DFT results

When a surface Ru atom (bonded to 6 Al and 4 Ru, and to C and O of the adsorbate; 0.1 Å above the adsorbate-free surface's top heavy atom; one of 3 alike) beside intact adsorbed tricarbonyl(2,3-dimethylbutadiene)ruthenium on bare RuAl(110) (coverage 1.00 per nm²) is calculated with PBEsol ΔSCF on r²SCAN+rVV10 geometries (remark: its lab check passed, but had no case like this; its calibration, in a metal, may not carry over; at best metastable, as a reacted form is lower), the core-level Ru 3d5/2 binding energy (from the Fermi level, calibrated to one measured line) is 278.94 eV.
When a surface Ru atom (bonded to O and 9 Ru, and to Br of the adsorbate; 1.1 Å below the adsorbate-free surface's top heavy atom; one of 3 alike) beside adsorbed atomic Br on O-precovered Ru(0001) (0.25 ML, hcp sites, 2×2) (0.99 nm⁻² coverage) is calculated with RPBE ΔSCF on r²SCAN+rVV10 geometries, the core-level Ru 3d5/2 binding energy (from the Fermi level, calibrated to one measured line) is 280.18 eV and the core-level Ru 3d5/2 binding-energy shift (relative to the substrate's own line) is 0.18 eV.